DFT results

compound; symmetry; case; theory; remark; result
Ge3O4; P4_2/mbc, tetragonal; O vacancy defect, at (x, y, z) = (0.33, 0.83, 0.25), Wyckoff 8g; r2SCAN with HSE06 band edges; further charges may be stable; "number of unpaired electrons in the +2 charge state 0.00; number of unpaired electrons in the +1 charge state 1; number of unpaired electrons in the 0 charge state 0.00; number of unpaired electrons in the -1 charge state 1; number of unpaired electrons in the -2 charge state 0.00"
IGZO (InGaZnO4); P2/m, monoclinic; pair made of a F interstitial and a Li dopant on a Zn site, chemically ordered alloy; PBE0; "Li_Zn–F_i(0) can rearrange into a lower defect; Li_Zn–F_i can rearrange into a lower defect; F_i can rearrange into a lower defect"; Eb for (Li_Zn-F_i)× formed from Li_Zn× + F_i× (positive = bound) 0.64 eV
C8H4CuN2O4; Pnma; -; r2SCAN+rVV10; -; "vertical distance between the top and bottom atoms of a layer 9.92 Å; centre-to-centre layer separation in the crystal 7.62 Å; nearest atom-pair distance across the interlayer gap 1.90 Å"
HfTl2Se3; P2_1/m, monoclinic; Se vacancy defect, crystallographic site 2e at (0.13, 0.25, 0.69), synthesis conditions most favoring the defect; r2SCAN+rVV10 with HSE06 band edges; further charges may be stable; ΔHf (EF = E_VBM + Eg/2) 1.31 eV
Tm6ReO12; R-3; (21-34) surface, ending in Tm6ReO12 over Tm6ReO12, from the bulk band edges; HSE; 4f levels left out; ionization energy 5.0 eV
Mn2Cu3Sr4O4S4; Ibam, orthorhombic; (011) face, terminated by S over Sr and Cu2O2 and, on the other side, terminated by Mn over S; r²SCAN; -; "surface energy averaged over both terminations 0.88 J/m2; directionally averaged mean tensile surface stress f 0.3 N/m"
Be2SrN2; I4/mcm, tetragonal; H interstitial, optimal growth conditions for forming the defect; r2SCAN with HSE06 band edges; -; ΔHf (EF = E_VBM + Eg/2) 0.97 eV
Al2CaSiO6; Cc, monoclinic; La dopant on a Ca site, optimal growth conditions for forming the defect; r2SCAN with HSE06 band edges; -; "formation energy in the +1 charge state with the Fermi level at the valence band maximum -3.74 eV; formation energy in the -1 charge state with the Fermi level at the valence band maximum 7.75 eV; formation energy in the -2 charge state with the Fermi level at the valence band maximum 14.51 eV; formation energy in the -3 charge state with the Fermi level at the valence band maximum 21.04 eV"
BeCN2; I-42d; Be vacancy; r2SCAN with HSE06 band edges; -; emission linewidth at room temperature for electron capture by the -1 charge state 0.63 eV
chalcopyrite beryllium silicon nitride; I-42d, tetragonal; O dopant on a N site, optimal growth conditions for forming the defect; r2SCAN with HSE06 band edges; -; ΔHf (EF = E_VBM + Eg/2) 0.12 eV
monoclinic silicon arsenide; -; excess electron self-trapped as a small polaron; r2SCAN+rVV10; no self-trapped carrier was found; self-trapping energy EST 0.00 eV
C22H14; P21; self-trapped electron; r2SCAN+rVV10; no self-trapped carrier was found; self-trapping energy EST 0.00 eV